DFT results

Calculations on hydrogen interstitial (H_i) in amorphous In-Hf oxide with In:Hf = 5:1 with r²SCAN (remark: a learned potential made the glass; not checked against measurements; the RPA puts such levels lower in energy) yield a sample-to-sample standard deviation of the transition level ε(+1/-1) between the lowest-energy sites of the respective charge states, with only the hydride counted at q = -1 of 0.11 eV.

Calculations on H interstitial in amorphous In-Sn-Zn-O (In:Sn:Zn = 3:1:2) with DD-PBE0 (remark: a learned potential made the glass; not checked against measurements; some of its traps are shallow in r2SCAN, and may ionise in a larger cell) yield a standard deviation among samples of the (+1/-1) adiabatic transition level, each charge's most stable site of 0.13 eV.